Calculated properties

ScAuGa [#194] / PET-OMat-S (machine-learned potential) / cell volume per atom: 18.5 Å³/atom